{"compound": "Ge6SiC", "space_group": "P3m1", "system": "(11-20) surface, 7.6 Å film", "method": "PBEsol", "density of states within about 0.2 eV of the Fermi energy [states/eV per atom]": 0.170}
{"compound": "hexagonal InC", "space_group": "P6₃/mmc", "system": "(0001) surface plane, 12.5 Å slab", "method": "WC", "density of states within about 0.2 eV of the Fermi energy [states/eV per atom]": 0.347}
{"compound": "YCu", "system": "(110)-cut slab, ~7 Å thick", "method": "rSCAN", "density of states within about 0.2 eV of the Fermi energy [states/eV per atom]": 0.820}
{"compound": "hexagonal Os", "space_group": "P6₃/mmc", "system": "(10-10) surface plane, 7.1 Å slab", "method": "PBEsol", "density of states within about 0.2 eV of the Fermi energy [states/eV per atom]": 1.192}